Simulation summary

r²SCAN+rVV10 predicts that PuF4 (No. 69) has an effective electron mass in the a direction of 6.4 mₑ and an effective mass of electrons along the crystallographic b axis of 7.4 mₑ.

r²SCAN predicts that N-Nb2O5 (C2/m) has an effective mass of electrons along the crystallographic b axis of 0.41 mₑ, a m_e* at 17° from c of 1.0 mₑ and an electron effective mass at 17° from the normal to the bc plane of 1.6 mₑ. When Nb2O5 (α) is measured, the electron mass is 4 m_e (oxygen-deficient, n-type, Seebeck effect).

r²SCAN gives LiTaSiO5 (No. 15) a m_e* at 4° from c of 0.63 mₑ, an electron effective mass at 4° from the normal to the bc plane of 1.6 mₑ and an effective mass of electrons along the crystallographic b axis of 21 mₑ.

r²SCAN+rVV10 predicts that RbCuAuBr6 (No. 1) has an effective mass of electrons at an angle of 27° to [111] of 7.7 mₑ, an effective mass of electrons at an angle of 11° to [1−1−1] of 10 mₑ and an effective mass of electrons at an angle of 6° to [01−1] of 20 mₑ.

r²SCAN+U predicts that La4FeO8 (No. 65) has an effective mass of electrons along the crystallographic b axis of 29 mₑ, an effective electron mass in the a direction of 33 mₑ and an electron effective mass m_e* along the c direction of 49 mₑ.

r²SCAN gives wolframite-type MgWO4 an effective mass of electrons along the crystallographic b axis of 1.9 mₑ, a m_e* at 11° from c of 2.8 mₑ and an electron effective mass at 11° from the normal to the bc plane of 5.8 mₑ.

r²SCAN+rVV10 gives C8H20F4O4Te (P21) an effective mass of electrons along the crystallographic b axis of 20 mₑ and an effective mass of electrons at an angle of 10° to [101] of 22 mₑ.

r²SCAN predicts that NdCuOSe (P4/nmm) has a m_e* in the ab plane of 0.28 mₑ and an electron effective mass m_e* along the c direction of 0.42 mₑ.

r²SCAN+rVV10 predicts that Rb2TlCaBr5 (No. 123) has a m_e* in the ab plane of 0.46 mₑ.

r²SCAN predicts that Sr2N2S (No. 15) has an effective mass of electrons along the crystallographic b axis of 1.0 mₑ, an electron effective mass at 3° from the normal to the bc plane of 1.2 mₑ and a m_e* at 3° from c of 2.3 mₑ.

r²SCAN+U+rVV10 predicts that K2AgVCl6 (No. 87) has a m_e* in the ab plane of 17 mₑ.

r²SCAN+U predicts that MgMn6Nb4O18 (No. 143) has a m_e* in the ab plane of 5.5 mₑ.

r²SCAN predicts that Nb4Ir5Sb5 (No. 82) has a m_e* in the ab plane of 0.83 mₑ and an electron effective mass m_e* along the c direction of 0.40 mₑ.

r²SCAN+rVV10 predicts that C32H26CoF6N4O6 (No. 2) has an electron mass 19° off the a-axis of 2.0 mₑ and an electron effective mass along [10−1] of 3.8 mₑ.

r²SCAN gives Li2Zr2Ir2SnGe (No. 115) a m_e* in the ab plane of 1.6 mₑ and an electron effective mass m_e* along the c direction of 2.9 mₑ.

r²SCAN+rVV10 predicts that DySbI6 (No. 5) has an effective mass of electrons at an angle of 5° to [101] of 0.58 mₑ, an effective mass of electrons along the crystallographic b axis of 2.2 mₑ and an effective mass of electrons at an angle of 4° to [10−1] of 3.3 mₑ.

r²SCAN+rVV10 gives K3ScU2Se6 (C2/m) an effective mass of electrons along the crystallographic b axis of 0.25 mₑ, an effective electron mass in the a direction of 0.26 mₑ and an out-of-plane (⊥ ab) electron effective mass m* of 0.88 mₑ.

r²SCAN gives Sc2(SeO3)2(SeO4) (No. 14) an effective mass of electrons at an angle of 6° to [101] of 2.8 mₑ, an effective mass of electrons along the crystallographic b axis of 6.5 mₑ and an electron mass 22° off the a-axis of 12 mₑ.

r²SCAN+U predicts that KCeTiO4 (No. 129) has a m_e* in the ab plane of 0.66 mₑ.

r²SCAN+rVV10 gives RuBr3Cl (No. 63) an effective mass of electrons along the crystallographic b axis of 2.7 mₑ, an electron effective mass m_e* along the c direction of 6.5 mₑ and an effective electron mass in the a direction of 12 mₑ.

r²SCAN+rVV10 gives Cs2PoO3 (No. 150) a m_e* in the ab plane of 1.1 mₑ and an electron effective mass m_e* along the c direction of 3.7 mₑ.

r²SCAN+rVV10 gives Zn(BF4)2 (No. 12) a m_e* at 13° from c of 0.69 mₑ, an electron effective mass at 13° from the normal to the bc plane of 0.82 mₑ and an effective mass of electrons along the crystallographic b axis of 1.0 mₑ.

r²SCAN predicts that In2CrZr2S6 (No. 12) has an electron mass 8° off the a-axis of 0.59 mₑ, an effective mass of electrons along the crystallographic b axis of 1.9 mₑ and an electron effective mass in a direction tilted 8 degrees from the perpendicular to the ab plane of 2.5 mₑ.

r²SCAN+U+rVV10 predicts that FrVBr3 (No. 194) has a m_e* in the ab plane of 4.6 mₑ and an electron effective mass m_e* along the c direction of 3.7 mₑ.

r²SCAN predicts that Ag3RuF6 (No. 14) has an effective mass of electrons along the crystallographic b axis of 0.51 mₑ, an electron effective mass at 3° from the normal to the bc plane of 0.54 mₑ and a m_e* at 3° from c of 0.60 mₑ.

r²SCAN+rVV10 gives Ba2ScInTe5 (Cmc21) an effective electron mass in the a direction of 0.20 mₑ, an electron effective mass m_e* along the c direction of 0.39 mₑ and an effective mass of electrons along the crystallographic b axis of 6.4 mₑ.

r²SCAN+rVV10 predicts that Cs3KIn2Br6 (C2/m) has an effective mass of electrons along the crystallographic b axis of 0.41 mₑ, a m_e* at 2° from c of 0.94 mₑ and an electron effective mass at 2° from the normal to the bc plane of 30 mₑ.

r²SCAN+U predicts that InAlVF6 (No. 149) has a m_e* in the ab plane of 0.77 mₑ and an electron effective mass m_e* along the c direction of 1.6 mₑ.

r²SCAN+rVV10 predicts that C18H17N3OS (No. 2) has an effective mass of electrons at an angle of 4° to [01−1] of 1.4 mₑ, an effective mass of electrons at an angle of 11° to [1−1−1] of 6.7 mₑ and an effective mass of electrons at an angle of 21° to [110] of 26 mₑ.

r²SCAN+rVV10 gives C16H10N4 (P-1) an effective mass of electrons at an angle of 12° to [11−1] of 0.74 mₑ, an electron mass 19° off the a-axis of 2.2 mₑ and an effective mass of electrons at an angle of 3° to [011] of 11 mₑ.

r²SCAN predicts that YTiTaO6 (No. 163) has a m_e* in the ab plane of 5.0 mₑ and an electron effective mass m_e* along the c direction of 7.3 mₑ.

r²SCAN+rVV10 gives C6H4Cu2N4S2 (No. 14) an electron mass 2° off the a-axis of 2.0 mₑ, an effective mass of electrons along the crystallographic b axis of 18 mₑ and an electron effective mass in a direction tilted 2 degrees from the perpendicular to the ab plane of 38 mₑ.